DFT results

We ran r²SCAN on Al<sub>3</sub>Ga<sub>4</sub>ZnLa<sub>2</sub> [P-4m2] and found that its lanthanum 5d occupation number per atom is 2.2, its band center ε_5d − E<sub>F</sub> of occupied La states is -2.79 eV, its lanthanum 4f occupation number per atom is 0.2, its band center ε_4f − E<sub>F</sub> of occupied La states is -1.52 eV, its zinc 3d occupation number per atom is 9.9 and its band center ε_3d − E<sub>F</sub> of occupied Zn states is -7.84 eV.

When BiNi<sub>2</sub>Ho<sub>5</sub> [I4/mcm] is calculated with r²SCAN, the holmium 5d occupation number per atom is 2.1, the band center ε_5d − E<sub>F</sub> of occupied Ho states is -1.80 eV, the nickel 3d occupation number per atom is 8.8, the band center ε_3d − E<sub>F</sub> of occupied Ni states is -2.00 eV, the bismuth 6s occupation number per atom is 1.6 and the band center ε_6s − E<sub>F</sub> of occupied Bi states is -11.49 eV.

When LaRh6As4 [P-6m2] is calculated with r²SCAN, the arsenic 4s occupation number per atom is 1.5, the band center ε_4s − E<sub>F</sub> of occupied As states is -12.44 eV, the arsenic 4p occupation number per atom is 3.3 and the band center ε_4p − E<sub>F</sub> of occupied As states is -5.05 eV.

We ran r²SCAN on In<sub>2</sub>AuPd<sub>2</sub>Mg<sub>5</sub> [P4/mbm] and found that its palladium 4d occupation number per atom is 9.7, its band center ε_4d − E<sub>F</sub> of occupied Pd states is -3.34 eV, its gold 5d occupation number per atom is 9.8, its band center ε_5d − E<sub>F</sub> of occupied Au states is -5.32 eV, its indium 5s occupation number per atom is 1.5 and its band center ε_5s − E<sub>F</sub> of occupied In states is -5.19 eV.

When Sn<sub>2</sub>PdY [P4/nmm] is calculated with r²SCAN, the yttrium 4d occupation number per atom is 2.0, the band center ε_4d − E<sub>F</sub> of occupied Y states is -2.63 eV, the palladium 4d occupation number per atom is 9.3, the band center ε_4d − E<sub>F</sub> of occupied Pd states is -3.70 eV, the tin 5s occupation number per atom is 1.4 and the band center ε_5s − E<sub>F</sub> of occupied Sn states is -7.65 eV.

When C<sub>6</sub>H<sub>7</sub>BrN<sub>2</sub>O<sub>3</sub>Pb [P2<sub>1</sub>/c] is calculated with r²SCAN+rVV10, the lead 6s occupation number per atom is 2.0, the occupied Pb 6s band center relative to the valence band maximum is -5.67 eV, the lead 6p occupation number per atom is 1.0, the occupied Pb 6p band center relative to the valence band maximum is -3.11 eV, the carbon 2p occupation number per atom is 2.4 and the occupied C 2p band center relative to the valence band maximum is -5.64 eV.

When C<sub>13</sub>H<sub>9</sub>ClOS [P2<sub>1</sub>] is calculated with r²SCAN+rVV10, the sulfur 3p occupation number per atom is 3.7, the occupied S 3p band center relative to the valence band maximum is -3.56 eV, the chlorine 3p occupation number per atom is 5.1 and the occupied Cl 3p band center relative to the valence band maximum is -3.30 eV.

We ran r²SCAN on Pd<sub>3</sub>MgB [P4/mbm] and found that its palladium 4d occupation number per atom is 9.3, its band center ε_4d − E<sub>F</sub> of occupied Pd states is -3.56 eV, its boron 2p occupation number per atom is 2.5 and its band center ε_2p − E<sub>F</sub> of occupied B states is -4.81 eV.

We ran r²SCAN+rVV10 on Ba<sub>2</sub>GeTe<sub>5</sub> [Pnma] and found that its barium 5p occupation number per atom is 6.0, its band center ε_5p − E<sub>F</sub> of occupied Ba states is -14.00 eV, its germanium 4s occupation number per atom is 1.5, its band center ε_4s − E<sub>F</sub> of occupied Ge states is -10.10 eV, its germanium 4p occupation number per atom is 2.4 and its tellurium 5s occupation number per atom is 1.8.

We ran r²SCAN on InPd<sub>9</sub>Ti<sub>2</sub> [P4/mmm] and found that its indium 5p occupation number per atom is 1.9 and its band center ε_5p − E<sub>F</sub> of occupied In states is -3.77 eV.

We ran r²SCAN on Sr3Pd2Ga [Pnma] and found that its palladium 4d occupation number per atom is 9.6, its band center ε_4d − E<sub>F</sub> of occupied Pd states is -2.90 eV, its gallium 4s occupation number per atom is 1.6, its band center ε_4s − E<sub>F</sub> of occupied Ga states is -6.22 eV, its gallium 4p occupation number per atom is 2.6 and its band center ε_4p − E<sub>F</sub> of occupied Ga states is -2.20 eV.

We ran r²SCAN on Ga<sub>9</sub>Cu<sub>2</sub>Sc<sub>3</sub> [Immm] and found that its gallium 4p occupation number per atom is 2.3 and its band center ε_4p − E<sub>F</sub> of occupied Ga states is -4.03 eV.

When AlIr<sub>2</sub>ScLa [I-4m2] is calculated with r²SCAN, the iridium 5d occupation number per atom is 8.1, the band center ε_5d − E<sub>F</sub> of occupied Ir states is -2.78 eV, the aluminum 3p occupation number per atom is 2.1 and the band center ε_3p − E<sub>F</sub> of occupied Al states is -3.21 eV.

We ran r²SCAN+rVV10 on ScCeCsS<sub>5</sub> [Cmcm] and found that its cesium 5p occupation number per atom is 6.0, its occupied Cs 5p band center relative to the valence band maximum is -7.82 eV, its cerium 5d occupation number per atom is 2.2, its cerium 4f occupation number per atom is 1.0, its occupied Ce 4f band center relative to the valence band maximum is -1.07 eV and its scandium 3d occupation number per atom is 1.6.

We ran r²SCAN+rVV10 on C<sub>17</sub>H<sub>18</sub>N<sub>2</sub>O [P2<sub>1</sub>] and found that its nitrogen 2p occupation number per atom is 3.4 and its occupied N 2p band center relative to the valence band maximum is -4.91 eV.

We ran r²SCAN on In<sub>3</sub>NiLa<sub>8</sub> [P6<sub>3</sub>mc] and found that its indium 5s occupation number per atom is 1.2, its band center ε_5s − E<sub>F</sub> of occupied In states is -5.41 eV, its indium 5p occupation number per atom is 2.2 and its band center ε_5p − E<sub>F</sub> of occupied In states is -1.40 eV.